Calculated properties

Ra2AcTaO6 in I4/m was studied in r²SCAN, where its density equals 9.15 g/cm³, its energy above competing phases equals -16 meV/atom and its cohesive energy equals 6.41 eV/atom.
Fe2AlO4 in Imma was studied in r2SCAN+U, where its density equals 4.70 g/cm³ and its energy above competing phases equals 56 meV/atom.
AgInSe2 in Pna2_1 was studied in r2SCAN+rVV10, where its density equals 5.72 g/cm³, its energy above competing phases equals -17 meV/atom and its cohesive energy equals 3.30 eV/atom. As measured, AgInSe2 (I-42d) has a cohesive energy of 3.122 eV per atom (heat of atomization). As measured, AgInSe2 (chalcopyrite, I-42d) has a density of 5.81 g/cm³ (X-ray).
CaPt6B3 in P-6m2 was studied in r²SCAN, where its density equals 13.24 g/cm³, its cohesive energy equals 6.02 eV/atom and its states at Fermi level equals 0.29 per eV per atom.
ReTcCl8 in Pc was studied in r2SCAN+rVV10, where its density equals 3.99 g/cm³ and its cohesive energy equals 3.45 eV/atom.
Within r2SCAN+rVV10, Cs2KAu3Bi2 in R3m is found to have a density of 7.89 g/cm³ and a cohesive energy of 2.81 eV/atom.
Na2TiGeO5 in P4/nmm was studied in r²SCAN, where its density equals 3.61 g/cm³, its energy above competing phases equals -12 meV/atom and its cohesive energy equals 5.21 eV/atom. Measurements on it find a density of 3.56 g/cm³ (single crystal, X-ray density, X-ray diffraction).
Within r²SCAN, Rh4CuAl3 in Pmmm is found to have a density of 8.85 g/cm³, a cohesive energy of 5.46 eV/atom and a states at Fermi level of 0.426 per eV per atom.
Within r2SCAN+rVV10, Ba3Mg3Sb4 in I-43d is found to have a density of 5.07 g/cm³, an energy above competing phases of 228 meV/atom and a cohesive energy of 3.16 eV/atom.
Within r2SCAN+U+rVV10, MnRuBr6 in R-3 is found to have a density of 5.19 g/cm³, an energy above competing phases of 60 meV/atom and a states at Fermi level of 0.56 per eV per atom.
Within PBE, Li2NiO3 in C2/m is found to have a density of 4.07 g/cm³, an energy above competing phases of -88 meV/atom and a cohesive energy of 4.36 eV/atom.
Within PBE, DyNiGe in Pnma is found to have a density of 9.11 g/cm³, an energy above competing phases of -41 meV/atom and a states at Fermi level of 0.61 per eV per atom.
Ni2FeCl6 in P4_2/mnm was studied in r2SCAN+U, where its density equals 3.53 g/cm³ and its energy above competing phases equals 57 meV/atom.
Within r2SCAN+rVV10, Cu2ZnSnS4 in I-4 is found to have a density of 4.66 g/cm³, an energy above competing phases of 4 meV/atom and a cohesive energy of 3.79 eV/atom. Measurements on Cu2ZnSnS4 (I-4) find a density of 4.547 g/cm³ (kesterite, powder, X-ray density, X-ray diffraction).
MgTe in F-43m was studied in PBEsol, where its density equals 3.78 g/cm³. Experimentally, MgTe (wurtzite, P63mc) has a density of 3.85 g/cm³.
diaspore (AlO(OH)) in Pnma was studied in r2SCAN+rVV10, where its density equals 3.41 g/cm³, its energy above competing phases equals -23 meV/atom and its cohesive energy equals 5.49 eV/atom. Measurements on AlO(OH) (Pnma) find a density of 3.44 g/cm³ (diaspore, 298 K).
TlFeF6 in P-31c was studied in r2SCAN+U, where its density equals 5.67 g/cm³.
VIBr2 in Cmcm was studied in r2SCAN+rVV10, where its density equals 4.58 g/cm³, its energy above competing phases equals 24 meV/atom and its cohesive energy equals 3.32 eV/atom.
Within PBE, SrNpO4 in R-3m is found to have a density of 7.77 g/cm³, an energy above competing phases of 11 meV/atom, a cohesive energy of 6.11 eV/atom and a states at Fermi level of 0.88 per eV per atom.
RbZn4GaAs4 in I-4m2 was studied in r²SCAN, where its density equals 5.25 g/cm³, its energy above competing phases equals 62 meV/atom and its cohesive energy equals 2.44 eV/atom.
Within r²SCAN, MgHfN2 in R-3m is found to have a density of 8.54 g/cm³, an energy above competing phases of 13 meV/atom and a cohesive energy of 6.08 eV/atom.
CsLi3Hg2S4 in I-4m2 was studied in r²SCAN, where its density equals 4.91 g/cm³, its energy above competing phases equals 37 meV/atom and its cohesive energy equals 2.80 eV/atom.
SmRu3B2 in P6/mmm was studied in r²SCAN, where its density equals 9.92 g/cm³, its energy above competing phases equals 23 meV/atom and its states at Fermi level equals 0.61 per eV per atom.
hexagonal KLaF4 in P-6 was studied in r²SCAN, where its density equals 4.55 g/cm³, its energy above competing phases equals 5 meV/atom and its cohesive energy equals 5.40 eV/atom.